Calculations on Mg3Cu6Al2Ga (space group C2/m, No. 12) with PET-OMAD-S (machine-learned potential) yield an isotropic aggregate VS of 2.433 km s⁻¹ and a θD from elastic constants of 338.8 K.
With DFT-r2SCAN, we obtain for TaVPt6 (space group Cmmm, No. 65) a mean atomic volume of 15.2 Å^3/atom.
With DFT-r2SCAN, we obtain for ordered TiSi0.5Sn0.5 (space group I-4m2, No. 119) (on the lattice of Ti2AlSn) an ab-plane ρ × λ of 14.45 10⁻¹⁶ Ω m² and a ρλ along the c-axis of 11.18 10⁻¹⁶ Ω m².
With PET-OMat-S (machine-learned potential), we obtain for CaNiGeSi2 (space group I4mm, No. 107) a wavenumber of the lowest-lying optical phonon at the Brillouin zone centre (negative if imaginary) of 115.4 cm⁻¹.
Calculations on Y4ZrScZn6 (space group C2/m, No. 12) with DFT-HSE06 yield a mean atomic volume of 21.6 Å^3/atom.
Calculations on ordered Mg0.5Zn0.5S0.5Se0.5 (space group Pmm2, No. 25) with CHGNet 0.3.0 (machine-learned potential) yield a mean atomic volume of 23.4 Å^3/atom.
Calculations on SrCaAgSb (space group F-43m, No. 216) with GW (G0W0@r2SCAN) yield a calculated Eg of 0.22 eV.
With DFT-PBEsol, we obtain for In2Ga5As7 (space group R3m, No. 160) a B0 of 64 GPa.
Calculations on ordered CdGe0.5Si0.5P2 (space group I-4, No. 82) (at 3 GPa) with DFT-HSE06 yield a mean atomic volume of 21.1 Å^3/atom.
Calculations on PbGe2Cl6 (space group C2/m, No. 12) with LAK (remark: doubtful: it includes the strain energy of another functional's geometry) yield an E_form of -1.12 eV/atom.
With DFT-HSE06, we obtain for VO (vanadium monoxide) (space group P4/nmm, No. 129) (+2.25% shear strain between [100] and [001]) a calculated Eg of 0.00 eV.
With LDA+SOC, we obtain for BiSAt (space group P21/m) a mean atomic volume of 34.0 Å^3/atom.
Calculations on Hf3Ta3Sn2 (space group R32, No. 155) with DFT-r2SCAN yield an E_form of -0.11 eV/atom.
Calculations on Ni6HfAl (space group P-6m2, No. 187) with DFT-HSE06 yield a B0 of 191 GPa.
Calculations on ordered TaTiGe0.5Si0.5 (space group P4mm, No. 99) with MACE-MPA-0 (machine-learned potential) yield a wavenumber of the lowest-lying optical phonon at the Brillouin zone centre (negative if imaginary) of 78.70 cm⁻¹.
With DFT-HSE06, we obtain for Ca2RhPt3 (space group R-3m, No. 166) a mean atomic volume of 18.3 Å^3/atom.
Calculations on Ca3MgO4 (space group Cmmm) with DFT-r2SCAN yield a mean atomic volume of 12.7 Å^3/atom.
Calculations on BaCdOPo (space group P63mc, No. 186) (+2.25% biaxial strain in the (10-10) plane, other dimensions held) with DFT-PBEsol yield a calculated Eg of 0.58 eV.
Calculations on hexagonal ZrO (space group P-62m) with DFT-r2SCAN yield an E_form of -2.91 eV/atom.
With DFT-PBEsol, we obtain for SrLa2S2F4 (space group I4/mmm, No. 139) (remark: without LO-TO splitting) a highest optical phonon frequency at Γ of 377 cm⁻¹.
With PET-MAD-S 1.6 (machine-learned potential), we obtain for ordered Zn1.5Cd0.5BiPN4 (space group P1, No. 1) a B0 of 137 GPa.
Calculations on SrAgPt2Sn (space group I-4m2, No. 119) with DFT-r2SCAN yield a mean atomic volume of 22.2 Å^3/atom.
Calculations on CdGaSbS (space group R3m, No. 160) with DFT-r2SCAN yield a highest zone-center phonon frequency of the computed cell of 303.8 cm⁻¹.
With BLYP, we obtain for D022 VNi3 (-0.8% uniaxial strain along [001]) a mean density of states in a window of roughly ±0.2 eV centred on EF of 0.756 states/eV per atom, an average Fermi velocity of 2.533 10⁵ m/s, a strain energy of 0.429 meV per atom and a longitudinal stress in uniaxial tension (+) or compression (−) of -1.403 GPa.